Simulation summary

CuAu-type copper indium sulfide, +1.6% (001) biaxial strain by PBEsol => R at 589 nm 25.51 %, refractive index at 589 nm 2.790, optical extinction coefficient at a wavelength of 589 nm 0.787, refractive index at 193 nm 1.795, optical extinction coefficient at a wavelength of 193 nm 1.737 [expt.: unstrained CuInS2 (chalcopyrite, I-42d): refractive index 2.6]
tungsten (W), uniaxial [111] strain of -0.75% by HSE06 => DOS within ~0.2 eV of EF 0.282 states/eV per atom, average Fermi velocity 10.29 10⁵ m/s